Compound	Case	Theory	Remark	Transition level above valence band of 4H-SiC (0/-1) [eV]	Transition level above valence band of 4H-SiC (-1/-2) [eV]
C_i near the SiO₂/4H-SiC interface on the polar c-plane faces	6.1 Å into the 4H-SiC from interface 2, the C face, (000-1), of 4H-SiC against SiO2, bonded to 1 C + 2 Si at charge +2, bonded to 4 Si at charge -2	TASK	one site in one model; a lower state of another sort isn't counted; the defect moves or rebonds away from this site; the same calculation in HSE06 missed its lab check	2.38	2.31